Simulation summary

formula; case; functional; remark; interatomic distance of the newly created Co-N bond in the reaction product [Å]
hydroxylated α-cristobalite SiO₂(101) with 4.9 single silanols per nm²; "reaction O-Co(iPr-amd)* + N2H4 → O-Co(NHNH2)* + HiPr-amd (co-reactant's ligand exchange; following O-H* + Co(iPr-amd)2 → O-Co(iPr-amd)* + HiPr-amd; the grafted Co is bonded to one O and one OH of the surface; iPr-amd = N,N'-diisopropylacetamidinato), in-plane supercell area 1.63 nm²"; r²SCAN+rVV10; "the reference surface isn't in its lowest form; the reference surface relaxed to a lower form"; 1.82